First-principles data

non-crystalline HfO2 with 6.7 surface OH groups per square nanometer, inhibitor layer of phenylphosphonic acid (bound by PhPO3H2 + OH* → PC6H5O3* + H* + H2O), 1.19 nm² cell; HSE06-D3(BJ)//r2SCAN+rVV10 (remark: r2SCAN+rVV10 missed its lab check on layers' densities and losses; one patch of a glass that a learned potential made; the first product reacted further); saturation density of molecules, until sites are exhausted or further molecules bind over 1.0 eV more weakly than the first: 2.5 molecules per nm²
clean (0001) facet of Ru, inhibitor layer of (dimethylamino)trimethylsilane (bound by SiMe3(NMe2) → SiC5H14N* + ½ H2), 1.57 nm² cell; optB88-vdW//r2SCAN+rVV10 (remark: r2SCAN+rVV10 missed its lab check on layers' densities and losses); saturation density of molecules, until sites are exhausted or further molecules bind over 1.1 eV more weakly than the first: 1.9 molecules per nm²
non-crystalline SiO2 with 4.1 surface OH groups per square nanometer, inhibitor layer of (diethylamino)trimethylsilane (bound by SiMe3(NEt2) + H* → SiC3H9* + C4H11N), 1.45 nm² cell; optB88-vdW//r2SCAN+rVV10 (remark: r2SCAN+rVV10 missed its lab check on layers' densities and losses; one patch of a glass that a learned potential made; the slab has a lower form); saturation density of molecules, until sites are exhausted or further molecules bind over 0.5 eV more weakly than the first: 2.8 molecules per nm²
bare Cu(111), inhibitor layer of 1-hexyne (bound by BuCCH → C6H9* + ½ H2), 1.48 nm² cell; r2SCAN+rVV10 (remark: this method missed its lab check on layers' densities and losses); saturation density of molecules, until sites are exhausted or further molecules bind over 0.8 eV more weakly than the first: 6.1 molecules per nm²
a-WO3 surface (4.1 OH nm⁻²) representing the native oxide of tungsten, inhibitor layer of butylphosphonic acid (bound by BuPO3H2 + OH* → PC4H10O3* + H2O), 1.46 nm² cell; r2SCAN+rVV10 (remark: this method missed its lab check on layers' densities and losses; one more molecule would fit; one patch of a glass that a learned potential made); saturation density of molecules, until sites are exhausted or further molecules bind over 0.6 eV more weakly than the first: 1.4 molecules per nm²
non-crystalline Al2O3 with 7.2 surface OH groups per square nanometer, inhibitor layer of butylphosphonic acid (bound by BuPO3H2 + OH* → PC4H10O3* + H2O), 1.11 nm² cell; ωB97M-V//r2SCAN+rVV10 (remark: r2SCAN+rVV10 missed its lab check on layers' densities and losses; one patch of a glass that a learned potential made; the slab has a lower form); saturation density of molecules, until sites are exhausted or further molecules bind over 1.2 eV more weakly than the first: 5.4 molecules per nm²
hydroxylated monoclinic ZrO2(-111), with 4.5 bridging OH per nm², inhibitor layer of bis(dimethylamino)dimethylsilane (bound by SiMe2(NMe2)2 + H* → SiC4H12N* + C2H7N), 1.33 nm² cell; HSE06-D3(BJ)//r2SCAN+rVV10 (remark: r2SCAN+rVV10 missed its lab check on layers' densities and losses); saturation density of molecules, until sites are exhausted or further molecules bind over 0.5 eV more weakly than the first: 2.3 molecules per nm²
clean (110) facet of W, inhibitor layer of methoxytrimethylsilane (bound by SiMe3(OMe) → SiC4H11O* + ½ H2), 1.48 nm² cell; RPBE//r2SCAN+rVV10 (remark: r2SCAN+rVV10 missed its lab check on layers' densities and losses; a molecule has in effect broken); saturation density of molecules, until sites are exhausted or further molecules bind over 0.9 eV more weakly than the first: 2.0 molecules per nm²
Cu2O(100) with 5.6 bridging OH per 100 Å² (model for the native oxide on copper), inhibitor layer of butanal (bound by butanal → C4H8O*), 1.43 nm² cell; r2SCAN+rVV10 (remark: this method missed its lab check on layers' densities and losses; sensitive to the site; this layer may not form); saturation density of molecules, until sites are exhausted or further molecules bind over 0.5 eV more weakly than the first: 5.6 molecules per nm²
clean (0001) facet of Co, inhibitor layer of 3-hexyne (bound by hexyne → C6H9* + ½ H2), 1.47 nm² cell; RPBE//r2SCAN+rVV10 (remark: r2SCAN+rVV10 missed its lab check on layers' densities and losses); saturation density of molecules, until sites are exhausted or further molecules bind over 2.0 eV more weakly than the first: 2.7 molecules per nm²
a-Si3N4 with 4.3 NH2/nm² and 4.3 NH/nm², inhibitor layer of trichloro(propyl)silane (bound by Si(nPr)Cl3 + H* → SiC3H7Cl2* + HCl), 1.16 nm² cell; ωB97M-V//r2SCAN+rVV10 (remark: r2SCAN+rVV10 missed its lab check on layers' densities and losses; one patch of a glass that a learned potential made; sensitive to the site; the slab has a lower form); saturation density of molecules, until sites are exhausted or further molecules bind over 0.8 eV more weakly than the first: 2.6 molecules per nm²
bare Mo(110), inhibitor layer of hexanethiol (bound by HexSH → C6H13* + S* + ½ H2), 1.54 nm² cell; RPBE//r2SCAN+rVV10 (remark: r2SCAN+rVV10 missed its lab check on layers' densities and losses; the first product reacted further; this form may be reached only by further steps); saturation density of molecules, until sites are exhausted or further molecules bind over 1.6 eV more weakly than the first: 3.3 molecules per nm²
clean TiN(100), inhibitor layer of hexafluoroacetylacetone (enol) (bound by Hhfac → C5HO2F6* + ½ H2), 1.78 nm² cell; optB88-vdW//r2SCAN+rVV10 (remark: r2SCAN+rVV10 missed its lab check on layers' densities and losses; its electronic state is in doubt; the full layer is bonded otherwise than a lone molecule); saturation density of molecules, until sites are exhausted or further molecules bind over 2.0 eV more weakly than the first: 2.8 molecules per nm²
disordered RuO2 layer on Ru(0001), with 3.8 OH per nm² (a model of ruthenium's native oxide), inhibitor layer of acetic acid (bound by AcOH + OH* → C2H3O2* + H2O), 1.57 nm² cell; RPBE//r2SCAN+rVV10 (remark: r2SCAN+rVV10 missed its lab check on layers' densities and losses; its electronic state is in doubt; one patch of a glass that a learned potential made; sensitive to the site); saturation density of molecules, until sites are exhausted or further molecules bind over 1.6 eV more weakly than the first: 3.8 molecules per nm²
Si(100)-(2×1), with one Cl on each dimer atom, inhibitor layer of butanethiol (bound by BuSH + Cl* → C4H9S* + HCl), 1.18 nm² cell; ωB97M-V//r2SCAN+rVV10 (remark: r2SCAN+rVV10 missed its lab check on layers' densities and losses; the full layer is unfavourable at 200 °C and 100 Pa; this layer may not form); saturation density of molecules, until sites are exhausted or further molecules bind over 0.5 eV more weakly than the first: 6.8 molecules per nm²